{"formula": "a-InGaZnO (In:Ga:Zn = 1:1:4)", "case": "O atom (bonded to 2 In, 1 Ga and 1 Zn; 3.94 Å from the defect) at an O vacancy holding one H (charge -1; as H on metal; the missing O was bonded to 1 Ga and 2 Zn; nearest metals Zn at 1.4 Å, Ga at 1.8 Å, Zn at 2.0 Å, Zn at 3.4 Å and In at 3.6 Å)", "xc": "r2SCAN meta-GGA", "remark": "such values missed their lab check; a learned potential made the glass; it may ionize in a larger cell; metals trap two of the electrons, and in HSE06 such forms are almost never as stable as charge +1", "oxygen-17 quadrupolar coupling C_Q [MHz]": 3.62, "η (EFG)": 0.66}
{"formula": "amorphous In-Ga-Zn oxide (In:Ga:Zn = 3:2:1)", "case": "O atom (bonded to 2 In, 1 Ga and 1 Zn; 3.24 Å from the defect) at interstitial H (charge -1; as H on metal; nearest metals In at 1.8 Å, In at 1.9 Å, Ga at 2.9 Å, Ga at 3.0 Å and Ga at 3.1 Å)", "xc": "HSE06 on r2SCAN geometries", "remark": "such values missed their lab check; a learned potential made the glass; usually not the lowest form at this charge; includes a lasting rearrangement of the glass", "oxygen-17 quadrupolar coupling C_Q [MHz]": 1.25}
{"formula": "Ga-Zn-O in the amorphous phase (Ga:Zn at. ratio 5:1)", "case": "O atom (bonded to 3 Ga; 3.60 Å from the defect) at an O vacancy (charge 0; the missing O was bonded to 3 Ga and 1 Zn; nearest metals Ga at 1.6 Å, Ga at 1.8 Å, Ga at 2.1 Å, Zn at 2.7 Å and Ga at 3.5 Å)", "xc": "HSE06 on r2SCAN geometries", "remark": "such values missed their lab check; a learned potential made the glass", "oxygen-17 quadrupolar coupling C_Q [MHz]": 5.98}
{"formula": "amorphous In2O3 (a-In2O3)", "case": "O atom (bonded to 4 In at 2.16 to 2.60 Å), defect-free quenched configuration #5", "xc": "LAK on r2SCAN geometries", "remark": "such values missed their lab check; a learned potential made the glass", "oxygen-17 quadrupolar coupling C_Q [MHz]": -2.40}
{"formula": "a-InGaZnO (In:Ga:Zn = 3:1:1)", "case": "O atom (bonded to 2 In, 1 Ga and 1 Zn; 2.62 Å from the defect) at interstitial H (charge -1; as H on metal; nearest metals Ga at 1.8 Å, In at 1.9 Å, Zn at 3.0 Å, In at 3.4 Å and In at 3.4 Å)", "xc": "HSE06 on r2SCAN geometries", "remark": "such values missed their lab check; a learned potential made the glass; usually not the lowest form at this charge", "oxygen-17 quadrupolar coupling C_Q [MHz]": 2.28}
{"formula": "amorphous In-Ga oxide (In:Ga = 2:1)", "case": "O atom (bonded to 3 In and 1 Ga at 1.99 to 2.21 Å), defect-free, quenched sample 4", "xc": "r2SCAN with semicore states", "remark": "such values missed their lab check; a learned potential made the glass", "oxygen-17 quadrupolar coupling C_Q [MHz]": 1.59}
{"formula": "In-Zn-O in the amorphous phase (In:Zn at. ratio 1:2)", "case": "O atom (bonded to 1 In and 3 Zn; 2.51 Å from the defect) at an O vacancy holding two H (charge +2; as one H on metal and a hydroxyl; the missing O was bonded to 1 In and 3 Zn; nearest metals Zn at 1.7 Å, In at 1.9 Å, Zn at 2.2 Å, Zn at 2.7 Å and In at 3.3 Å)", "xc": "LAK on r2SCAN geometries", "remark": "such values missed their lab check; a learned potential made the glass", "oxygen-17 quadrupolar coupling C_Q [MHz]": -1.81}
{"formula": "In-Ga-O in the amorphous phase (In:Ga at. ratio 1:5)", "case": "O atom (bonded to 1 In and 2 Ga; 3.69 Å from the defect) at an O vacancy holding two H (charge +2; as one H on metal and a hydroxyl; the missing O was bonded to 3 Ga; nearest metals Ga at 1.9 Å, Ga at 1.9 Å, Ga at 3.1 Å, Ga at 3.8 Å and Ga at 3.9 Å)", "xc": "r2SCAN meta-GGA", "remark": "such values missed their lab check; a learned potential made the glass", "oxygen-17 quadrupolar coupling C_Q [MHz]": 6.38, "η (EFG)": 0.58}
{"formula": "a-InGaZnO (In:Ga:Zn = 1:4:1)", "case": "O atom (bonded to 3 Ga at 1.88 to 2.00 Å), defect-free quenched configuration #3", "xc": "LAK on r2SCAN geometries", "remark": "such values missed their lab check; a learned potential made the glass", "oxygen-17 quadrupolar coupling C_Q [MHz]": 4.13}
{"formula": "a-InGaZnO (In:Ga:Zn = 1:3:6)", "case": "O atom (neighbours Ga at 1.84 Å (which has 4 O), Zn at 1.91 Å (4 O), Zn at 2.07 Å (4 O); 2.6 Å from the defect) at interstitial H (charge -1; as H on metal; nearest metals Zn at 1.6 Å, Zn at 1.8 Å, Ga at 2.5 Å, Zn at 3.1 Å and Zn at 3.3 Å)", "xc": "LAK on r2SCAN geometries", "remark": "such values missed their lab check; a learned potential made the glass; usually not the lowest form at this charge", "oxygen-17 quadrupolar coupling C_Q [MHz]": 4.22, "η (EFG)": 0.09}
{"formula": "amorphous Ga2O3 (a-Ga2O3)", "case": "O atom (bonded to 3 Ga; 3.22 Å from the defect) at an O vacancy (charge +2; the missing O was bonded to 4 Ga; nearest metals Ga at 2.1 Å, Ga at 2.2 Å, Ga at 2.3 Å, Ga at 2.5 Å and Ga at 3.4 Å)", "xc": "LAK on r2SCAN geometries", "remark": "such values missed their lab check; a learned potential made the glass", "oxygen-17 quadrupolar coupling C_Q [MHz]": 5.08}
{"formula": "amorphous In-Ga oxide (In:Ga = 1:2)", "case": "O atom (bonded to 2 In and 1 Ga; 3.73 Å from the defect) at an O vacancy holding one H (charge -1; as H on metal; the missing O was bonded to 3 In and 1 Ga; nearest metals Ga at 1.8 Å, In at 2.2 Å, In at 2.4 Å, In at 2.7 Å and Ga at 2.8 Å)", "xc": "r2SCAN meta-GGA", "remark": "such values missed their lab check; a learned potential made the glass; metals trap two of the electrons, and in HSE06 such forms are almost never as stable as charge +1; includes a lasting rearrangement of the glass", "oxygen-17 quadrupolar coupling C_Q [MHz]": 6.28, "η (EFG)": 0.26}